| Crystal | Symmetry | System | Functional | Remark | Result |
|---|---|---|---|---|---|
| Tl2CrFeF6 | I4/mmm | Zn substituting for Tl, 1 in 6 | r²SCAN | - | net μ_spin per cell 23 μB; largest single-site spin moment (m_max) 3.701 μB |
| Ti₃Cu₂O (001) surface | #213 | 6.6 Å thick | r²SCAN | - | electronic DOS in a window of about ±0.2 eV centered on the Fermi energy 0.955 states/eV per atom |
| Pb₃SnS₄ | #6 | neutral S vacancy (site 3 of 4), relative to the pure elements, supercell of 32 atoms | PET-MAD-S 1.6 (machine-learned potential) | doubtful: it includes the strain energy of another functional's geometry | formation energy E_f 2.69 eV |
| Ba₄PoI₄ (110) surface | #12 | 9.2 Å thick | r2SCAN+SOC | - | computed E_g 0.20 eV |
| TaMo5 | P-3m1 | (10-10) surface, 15.5 Å film | r²SCAN | - | specific surface energy 3.23 J/m2 |
| In₃Ga₂Al₂As₇ | #119 | neutral Al on the Ga site, relative to the pure elements, supercell of 28 atoms | r²SCAN | - | formation energy E_f -0.37 eV |
| TiSn₂S₂Se₄ | #164 | substitutional I impurity at the Se site (next to 3 Ti), substituted fraction x = 1/16 | HSE06+D3(BJ) | - | computed largest gap near E_F 0.533 eV; computed E_LUMO − E_HOMO 0.000 eV |
| Zr6N6Te2S | P-31m | - | PBEsol | - | isotropic aggregate V_S 3.410 km s⁻¹; θ_D^el 452.0 K |
| FePtNi₂ (100) surface | #139 | 7.3 Å thick | HSE06 | doubtful: the cells may be in different spin or electronic states, so their differences needn't come from the stated change | electronic DOS in a window of about ±0.2 eV centered on the Fermi energy 0.232 states/eV per atom; spin polarisation in the vicinity of the Fermi level -30.13 %; largest single-site spin moment (m_max) 3.501 μB |
| CuAl₃ (11-20) surface | #166 | 5.6 Å thick | MS-B86bl | doubtful | electronic DOS in a window of about ±0.2 eV centered on the Fermi energy 0.319 states/eV per atom |
| Cd₆ZnS₂Se₅ | #160 | neutral Cd vacancy (site 5 of 6), 42-atom host supercell | r²SCAN | - | computed largest gap near E_F 1.038 eV; computed E_LUMO − E_HOMO 0.000 eV |
| Ba3Mn2WO9 | P-3m1 | neutral Li interstitial, 30-atom cell, from the pure elements | r²SCAN | - | formation energy E_f 0.41 eV |